First-principles data

compound & symmetry & functional & result \\
\hline
PbTa4O11 & R32 & r²SCAN & field gradient Vzz (Pb) 3.24 ×10²¹ V/m²; field gradient's asymmetry (Pb) 0.00 \\
La6AuSn2 & P-62m & r²SCAN & field gradient Vzz (Sn) 3.91 ×10²¹ V/m²; field gradient's asymmetry (Sn) 0.00 \\
α-BeSO$_{4}$ & - & r²SCAN & field gradient Vzz (Be) -0.028 ×10²¹ V/m²; field gradient's asymmetry (Be) 0.00; quadrupole coupling size (Be) 0.036 MHz; highest NQR line (Be) 0.018 MHz; field gradient Vzz (S) -0.72 ×10²¹ V/m²; field gradient's asymmetry (S) 0.00 \\
copper cobalt oxide Cu$_{3}$Co$_{4}$O$_{12}$ & Im$\bar{3}$, cubic & r²SCAN+U & field gradient Vzz (Cu) -12.8 ×10²¹ V/m²; field gradient's asymmetry (Cu) 0.01; quadrupole coupling size (Cu) 67.9 MHz; highest NQR line (Cu) 33.9 MHz; field gradient Vzz (Co) 0.95 ×10²¹ V/m²; field gradient's asymmetry (Co) 0.00 \\